Computed values

We ran r2SCAN meta-GGA on cubic perovskite SrNiO₃ and found that its bulk modulus B is 159 GPa.

When SrIn₅ [No. 191] is calculated with r2SCAN meta-GGA, the bulk modulus B is 37 GPa.

We ran r2SCAN meta-GGA on Cs₅K₄Au [No. 139] and found that its bulk modulus B is 3 GPa.

We ran r2SCAN+rVV10 on Zr₃SnO₈ [No. 42] and found that its bulk modulus B is 203 GPa.

When SrPb₂SnTe₄ [No. 123] is calculated with r2SCAN+rVV10, the bulk modulus B is 42 GPa.

We ran DFT (PBEsol) on LaRu₂Si₂ [No. 139] and found that its bulk modulus B is 137 GPa.

We ran r2SCAN meta-GGA on Ir₂Si₃ [No. 194] and found that its bulk modulus B is 210 GPa.

We ran r2SCAN meta-GGA on Pd₈Se [No. 139] and found that its bulk modulus B is 171 GPa.